Calculated properties

Calculations on lithium in copper at 550 K with r2SCAN yield a free energy of segregation to grain boundaries of -0.234 eV, a segregation energy at the deepest site of -0.238 eV and a volume added per dissolved atom of 0.374 Å³.

Calculations on lead in copper at 700 K with r2SCAN yield a free energy of segregation to grain boundaries of -0.864 eV, a segregation energy at the deepest site of -1.33 eV and a volume added per dissolved atom of 14.3 Å³.

Calculations on iron in copper at 550 K with r2SCAN yield a free energy of segregation to grain boundaries of -0.140 eV, a segregation energy at the deepest site of -0.138 eV and a volume added per dissolved atom of 1.30 Å³.

With r2SCAN, we obtain for osmium in nickel at 600 K a free energy of segregation to grain boundaries of -0.147 eV, a segregation energy at the deepest site of -0.289 eV and a volume added per dissolved atom of 4.32 Å³.

With r2SCAN, we obtain for lanthanum in silver at 500 K a free energy of segregation to grain boundaries of -0.952 eV, a segregation energy at the deepest site of -1.13 eV and a volume added per dissolved atom of 19.2 Å³.

Calculations on beryllium in copper at 600 K with r2SCAN yield a free energy of segregation to grain boundaries of -0.409 eV, a segregation energy at the deepest site of -0.595 eV and a volume added per dissolved atom of -2.80 Å³.

With r2SCAN, we obtain for F in Ag at 500 K a free energy of segregation to grain boundaries of -0.729 eV, a segregation energy at the deepest site of -0.945 eV and a volume added per dissolved atom of -2.34 Å³.

Calculations on calcium in aluminum at 600 K with r2SCAN yield a free energy of segregation to grain boundaries of -1.13 eV, a segregation energy at the deepest site of -1.44 eV and a volume added per dissolved atom of 17.4 Å³.

Calculations on Al in Cu at 700 K with r2SCAN yield a free energy of segregation to grain boundaries of -0.141 eV, a segregation energy at the deepest site of -0.232 eV and a volume added per dissolved atom of 2.64 Å³.

With r2SCAN, we obtain for I in Al at 600 K a free energy of segregation to grain boundaries of -1.79 eV, a segregation energy at the deepest site of -2.25 eV and a volume added per dissolved atom of 18.7 Å³.

With r2SCAN, we obtain for iodine in silver at 900 K a free energy of segregation to grain boundaries of -0.605 eV, a segregation energy at the deepest site of -0.850 eV and a volume added per dissolved atom of 17.1 Å³.

With r2SCAN, we obtain for silicon in copper at 550 K a free energy of segregation to grain boundaries of -0.419 eV, a segregation energy at the deepest site of -0.515 eV and a volume added per dissolved atom of 0.768 Å³.

With r2SCAN, we obtain for magnesium in copper at 600 K a free energy of segregation to grain boundaries of -0.460 eV, a segregation energy at the deepest site of -0.618 eV and a volume added per dissolved atom of 5.38 Å³.

Calculations on calcium in copper at 900 K with r2SCAN yield a free energy of segregation to grain boundaries of -1.30 eV, a segregation energy at the deepest site of -1.51 eV and a volume added per dissolved atom of 14.2 Å³.

With r2SCAN, we obtain for strontium in silver at 750 K a free energy of segregation to grain boundaries of -0.830 eV, a segregation energy at the deepest site of -1.09 eV and a volume added per dissolved atom of 18.2 Å³.

Calculations on nickel in copper at 600 K with r2SCAN yield a free energy of segregation to grain boundaries of -0.041 eV, a segregation energy at the deepest site of -0.027 eV and a volume added per dissolved atom of -1.34 Å³.

With r2SCAN, we obtain for nitrogen in copper at 500 K a free energy of segregation to grain boundaries of -0.618 eV, a segregation energy at the deepest site of -0.872 eV and a volume added per dissolved atom of 9.88 Å³.

Calculations on tungsten in copper at 550 K with r2SCAN yield a free energy of segregation to grain boundaries of -0.357 eV, a segregation energy at the deepest site of -0.516 eV and a volume added per dissolved atom of 5.81 Å³.

With r2SCAN, we obtain for K in Cu at 700 K a free energy of segregation to grain boundaries of -1.81 eV, a segregation energy at the deepest site of -1.99 eV and a volume added per dissolved atom of 16.7 Å³.

Calculations on Co in Al at 600 K with r2SCAN yield a free energy of segregation to grain boundaries of -0.698 eV, a segregation energy at the deepest site of -1.09 eV and a volume added per dissolved atom of -11.0 Å³.

Calculations on chlorine in copper at 750 K with r2SCAN yield a free energy of segregation to grain boundaries of -1.06 eV, a segregation energy at the deepest site of -1.34 eV and a volume added per dissolved atom of 8.57 Å³.